HfCl4 adsorbed on θ-TaN(0001) whose next N layer is fully replaced by NH (coverage 1.12 × 10¹⁴ cm⁻², molecular state) was studied in r2SCAN+rVV10 (remark: an idealized termination), where its adsorbate charge state from Bader charge analysis (net charge, electron gain negative) equals -0.19 e and its ΔWF on adsorption equals 3.34 eV.
Within PBE0-D3(BJ)//ωB97X-D3(BJ), gaseous CClI2 (name: chlorodiiodomethyl radical) (remark: not checked against measurements) is found to have an IE_v of 7.76 eV, an EA_vert of 1.06 eV, an adiabatic electron affinity of 2.18 eV and a vertical detachment energy of the anion of 3.03 eV.
Ir2Si (space group Pnma) (at the r2SCAN equilibrium geometry, lattice constants ordered b < a < c) was studied in HSE06 + Boltzmann transport with a constant mean free path (remark: the same calculation in r2SCAN missed its lab check; a component's sign depends on the scattering that is assumed), where its ordinary RH (B ∥ a, B → 0, 295 K) equals 2.50 ×10⁻¹⁰ m³/C, its ordinary Hall effect (OHE) coefficient in a weak b-axis magnetic field at 295 K (negative for electrons) equals -1.08 ×10⁻¹⁰ m³/C, its ordinary weak-field Hall coefficient at 295 K with the field along the c axis (negative for electron-like carriers) equals -1.04 ×10⁻¹⁰ m³/C and its direction-averaged initial slope dρ_H/dB of the ordinary Hall resistivity at 295 K (negative if electron-like) equals 0.124 ×10⁻¹⁰ m³/C.
Within PBEsol, tetragonal WSi2(110)/TiN(111) CSL heterointerface (N-terminated TiN) with interstitial F (solute coverage 1 atom per 0.71 nm², 4:9 coincidence cell, 0.2° rotation, TiN strained 1.2% and 0.4%) (remark: the same calculation in r2SCAN missed its lab check; an idealized interface, with no sites tried inside the TiN) is found to have a ΔW_sep per solute atom (Rice-Wang), solute on the TiN fracture surface, negative for embrittlement of -0.40 eV.
Within rev-vdW-DF2, the reaction TiCpCl3* → TiCpCl2* + Cl* on Al-terminated γ-TiAl(110) (remark: this method missed its lab check; only an estimate, as no saddle converged) is found to have an activation barrier relative to the adsorbed reactant of 0.16 eV and a transition-state energy referenced to the vapour-phase reactant of -0.76 eV.
Within r2SCAN+rVV10 on rescaled r2SCAN geometries, the bound P–vacancy pair, with the vacancy on the Al site, in CuAl2 (space group I4/mcm) (P coordinated by 2 Cu and 4 Al, vacancy formation energy included, P referenced to P2 gas and removed Al to elemental Al) (remark: not checked against measurements) is found to have a solution energy without ZPE correction of -0.56 eV and a dissolution energy with r2SCAN zero-point correction of -0.54 eV.
gas-phase CoI(CO)2 fragmentation yielding CoI(CO) and CO was studied in r2SCAN-D4//ωB97X-D3(BJ) (remark: not checked against measurements), where its bond cleavage energy at 0 K equals 1.32 eV.
Within r2SCAN+rVV10, tetragonal (P42/nmc) ZrO2 with Al on 3.12% of the cation sites and Ta on 3.12% of the cation sites (stress-free, one quasi-random Zr30AlTaO64 cell) (remark: this method missed its lab check) is found to have an average low-frequency dielectric constant at constant strain of 53.9, an ε_min^S (static, smallest principal value) of 18.6, an intermediate principal static dielectric constant (strain-clamped) of 67.0 and an ε_max^S (static, largest principal value) of 76.2.
an O vacancy near the interface of amorphous HfO2 on amorphous SiO2 (1.2 Å into the amorphous HfO2 from interface 1) was studied in TASK (remark: one site in one model; shallow levels aren't counted; a nearby site is lower; a lower state of another sort isn't counted; a lower structure may be missing), where its stable charge state at the a-HfO2 VBM equals 2 e and its q at EF = E_CBM of amorphous HfO2 equals 0.00 e.
an isolated pair of neutral Cr and Ag atoms (lowest electronic state found, spin-unrestricted) was studied in scalar-relativistic CCSD(T) (remark: unlike r2SCAN's), where its N↑ − N↓ at 1.3 Å separation equals 1.
Within LAK + Landauer transport, the Sc-rich antiphase boundary on (1 0 1) with displacement vector 1/2[1 -1 0] in L12 Al3Sc (remark: the same calculation in r2SCAN missed its lab check on pure metals' clean boundaries) is found to have an areal resistance of 1.31 fΩ m², a ⟨R⟩, average electron reflection probability of 42.9 % and a Landauer conductance per unit area of 0.3261 ×10¹⁵ S/m².
Within HSE06 (relaxed in HSE06), substitutional N on the O site in amorphous Ga-Zn-O (Ga:Zn = 1:5) (4-fold O site, pre-defect Zn–O distances 1.82/2.05/2.12/2.18 Å) (remark: a learned potential made the glass; not checked against measurements, and a related check on crystals missed; one site in one model) is found to have a (0/+1) thermodynamic transition level below the conduction band edge of 1.58 eV, a (-1/0) thermodynamic transition level below the conduction band edge of 1.01 eV, a (-1/+1) thermodynamic transition level above the valence band edge of 1.22 eV, a (0/+1) thermodynamic transition level above the valence band edge of 0.94 eV and a (-1/0) thermodynamic transition level above the valence band edge of 1.51 eV.